Calculated properties

gaseous InH3(NH3), name: amminetrihydridoindium by binary-encounter-Bethe (BEB) theory on G0W0 levels//ωB97X-D3(BJ) (remark: not checked against measurements) -> σ_ion (total, electron impact, 10 eV) 0.0733 Å², σ_ion (total, electron impact, 12 eV) 0.834 Å², σ_ion (total, electron impact, 15 eV) 2.10 Å², σ_ion (total, electron impact, 20 eV) 3.99 Å², σ_ion (total, electron impact, 30 eV) 6.64 Å², σ_ion (total, electron impact, 50 eV) 8.79 Å²
amorphous In-Ga-Zn-O (In:Ga:Zn = 2:1:3), O atom (bonded to 2 Ga and 1 Zn at 1.88 to 1.96 Å), defect-free quenched configuration #3 by LAK on r2SCAN geometries (remark: such values missed their lab check; a learned potential made the glass) -> ¹⁷O C_Q 4.70 MHz
hydroxylated m-HfO2(-111) (2.3 terminal OH and 2.3 μ-OH per nm²), band of the O-H stretch of weakly hydrogen-bonded OH bonded to Hf (2 modes per cell) at the reacting site after the step Mo(CO)6 → Mo(CO)5* + CO, cell covering 1.3 square nanometres by r2SCAN+rVV10 (remark: not checked against measurements; the product may have lower forms) -> infrared intensity per cell for polarization perpendicular to the surface 17 km/mol
low-density a-InGaZnO4 (ρ = 5.53 g/cm³), Ga atom (neighbours O at 1.81, 1.82, 1.85 and 1.86 Å; nearest metal Ga at 3.08 Å; 3.98 Å from the defect) at an O vacancy holding one H (charge 0; as H on metal; the missing O was bonded to 1 Ga and 2 Zn; nearest metals Zn at 1.6 Å, Zn at 1.8 Å, Ga at 2.2 Å, Zn at 3.3 Å and Ga at 3.3 Å) by HSE06 on r2SCAN geometries (remark: not checked against measurements; a learned potential made the glass; this method's Ga and In couplings were 30 to 70% too small in two measured radicals; the isotropic part lacks core polarization; this form is never the stable one in HSE06) -> ⁶⁹Ga isotropic HFC constant 80.2 MHz, smallest-magnitude principal component of the ⁶⁹Ga HFC tensor 76.7 MHz, ⁶⁹Ga hyperfine coupling A_yy (intermediate-magnitude principal value) 76.9 MHz, ⁶⁹Ga hyperfine coupling A_zz (largest-magnitude principal value) 87.0 MHz
the reaction H2O* → OH* + H* on Mo(321) precovered with 3.6 N(CH3)2 per nm², 1.11 nm² cell by harmonic transition-state theory on optB88-vdW//rev-vdW-DF2 (remark: the same calculation in rev-vdW-DF2 missed its lab check on clean surfaces' barriers) -> log10(k_f/s⁻¹) at 200 °C 11.0, log10(k_f/s⁻¹) at 300 °C 11.3, log10(k_f/s⁻¹) at 400 °C 11.6, lg(k_rev/s⁻¹) at 300 °C, site-normalised, unit coverages -4.8
reactant complex of the gas-phase ligand exchange MoH2(EtCp)2 + Al(CH3)3 → MoH(EtCp)2(CH3) + AlH(CH3)2, in the singlet electronic state by ωB97X-D3(BJ) -> Al–H distance (bond formed in the reaction) 1.84 Å, MBO(Al–H) for the bond formed during the reaction 0.23
gaseous AsMe2(NEtMe), name: (ethylmethylamino)dimethylarsine by G0W0@ωB97X-D3(BJ)//ωB97X-D3(BJ) -> binding energy of occupied level 1, counted from the highest, with levels of like energy grouped 8.2 eV, binding energy of occupied level 2, counted from the highest, with levels of like energy grouped 8.9 eV, binding energy of occupied level 3, counted from the highest, with levels of like energy grouped 11.2 eV, binding energy of occupied level 4, counted from the highest, with levels of like energy grouped 11.6 eV, binding energy of occupied level 5, counted from the highest, with levels of like energy grouped 12.4 eV, binding energy of occupied level 6, counted from the highest, with levels of like energy grouped 13.0 eV
amorphous InZnO_x (In/Zn = 1/5), O atom (bonded to 1 In and 3 Zn at 1.93 to 2.29 Å) (the higher in coupling of 2 such), defect-free quenched configuration #3 by LAK on r2SCAN geometries (remark: such values missed their lab check; a learned potential made the glass) -> ¹⁷O C_Q 1.98 MHz
intermediate of the gas-phase ligand exchange Cu(hfac)(cod) + AlH3 → CuH(cod) + AlH2(hfac), singlet, with both the old and the new bonds; cod: 1,5-cyclooctadiene, hfac: hexafluoroacetylacetonate by r2SCAN-D4//ωB97X-D3(BJ) (remark: not checked against measurements) -> ΔH_298 with respect to the isolated reactants -140.0 kJ mol⁻¹
RhCl3(ads) → RhCl2(ads) + Cl(ads) on Rh(111) at a B precoverage of 23.8 nm⁻², 1.01 nm² of surface per periodic cell by rev-vdW-DF2 (remark: this method missed its lab check on clean surfaces' barriers; the layer has a lower arrangement that the search missed; the saddle has no imaginary mode on a rigid slab; the surface itself rearranges; counts from the reactant's rearranged layer; the saddle is mainly another motion than the bond's breaking; the clean surface's value is doubtful) -> change in transition-state energy from the clean surface, with both energies relative to the gas -1.10 eV
clean Si(001)-2×1, reaction SnH4(g) → SnH3* + H* (dissociative adsorption) at the two atoms of one dimer (bare Ge and bare Ge), 2.36 nm² cell by transition-state theory on rev-vdW-DF2//r2SCAN+rVV10 (remark: r2SCAN+rVV10 missed its lab check on barriers) -> log₁₀ of the first-order rate constant for reaction from the adsorbed state, in s⁻¹, at 400 °C 9.0, log₁₀ of the first-order rate constant for reaction from the adsorbed state, in s⁻¹, at 600 °C 9.6
VN (space group P-6m2, #187), Au solute, rich limits from the elemental reference phases or the onset of spontaneous vacancy formation, neglecting secondary compound phases by RPBE on r2SCAN geometries (remark: not checked against measurements) -> equilibrium activation energy for diffusion by the interstitial mechanism, relative to its most stable site (V-rich limit) 8.87 eV, equilibrium activation energy for diffusion by the interstitial mechanism, relative to its most stable site (N-rich limit) 10.82 eV
SrF2(111), top Sr atom (originally bonded to 7 F) carrying 1 CH3COO (the surface has 1 F fewer), simulation cell with a 1.29 nm² cross-section parallel to the surface by r2SCAN+rVV10 -> atoms-in-molecules (AIM) Bader charge of Sr 1.72 e, total Bader charge of the ligands -0.86 e, Δz(Sr), outward positive -0.02 Å, shortest Sr–surface bond length 2.46 Å, N_b(Sr–surface), remaining 6
amorphous GaZnO_x (Ga/Zn = 1/5), Zn atom (bonded to 4 O; 2.47 Å from the defect) at interstitial H (charge -1; as a hydroxyl; nearest metals Zn at 2.5 Å, Zn at 2.5 Å, Zn at 2.8 Å, Zn at 2.9 Å and Ga at 3.0 Å) by HSE06 on r2SCAN geometries (remark: such values missed their lab check; a learned potential made the glass; metals trap two of the electrons, and in HSE06 such forms are almost never as stable as charge +1; includes a lasting rearrangement of the glass) -> ⁶⁷Zn quadrupolar coupling constant C_Q 15.2 MHz
gaseous Cr(CO)5(CNMe), name: pentacarbonyl(methyl isocyanide)chromium by r2SCAN-D4//ωB97X-D3(BJ) (remark: not checked against measurements) -> EA_ad (anion is a loosely bound fragment complex) 0.72 eV, VDE of the anion (dissociated into weakly bound fragments) 3.00 eV
reaction Al(CH3)3* → Al(CH3)2* + CH3* on Al-terminated θ-CuAl2(001) precovered with 2.2 Me-amd per nm², 1.83 nm² cell, Me-amd: N,N'-dimethylacetamidinate by RPBE//rev-vdW-DF2 (remark: the layer has a lower arrangement that the search missed; the clean surface's cell may differ in width) -> change in transition-state energy from the clean surface, with both energies relative to the gas 0.83 eV